First-principles data

Q: What does r2SCAN+rVV10 with HSE06 band edges give for an oxygen monovacancy (V_O) in C6H5K2NaO7 [P-1, no. 2] (Wyckoff 2i, x = 0.41, y = 0.09, z = 0.2, at equilibrium with the decomposition phases) (remark: further charges may be stable)?
A: The formation energy E_f of the defect with charge +2 for a Fermi level at the top of the valence band is -0.79 eV, the formation energy E_f of the defect with charge +1 for a Fermi level at the top of the valence band is -0.60 eV and the formation energy E_f of the defect with charge 0 for a Fermi level at the top of the valence band is -0.04 eV.

Q: What does r2SCAN+rVV10 with HSE06 band edges give for a substitutional chromium impurity at the calcium site (Cr_Ca) in BiAgCa [P63mc, no. 186] (under the most favorable growth conditions for the defect) (remark: further charges may be stable)?
A: The formation energy E_f of the defect with charge -1 for a Fermi level at the top of the valence band is 1.00 eV and the formation energy E_f of the defect with charge -2 for a Fermi level at the top of the valence band is 1.70 eV.